DFT results

Calculations on a Ga atom (neighbours O at 1.93, 1.94, 1.98 and 1.98 Å; H at 1.74 Å; nearest metal In at 3.12 Å; 1.58 Å from the defect) at an O vacancy holding one H (charge +1; as H on metal; the missing O was bonded to 2 In and 1 Ga; nearest metals Ga at 1.6 Å, In at 2.2 Å, In at 2.6 Å, In at 3.2 Å and In at 3.6 Å) in a-In–Ga–Zn–O with cation ratio In:Ga:Zn = 3:1:1 with r2SCAN ΔSCF (remark: not checked against measurements; a learned potential made the glass; without the cell's charged background, about 0.2 eV higher per unit of positive charge) yield a gallium 2p core-level binding energy minus its mean value in the film without defects of 0.46 eV.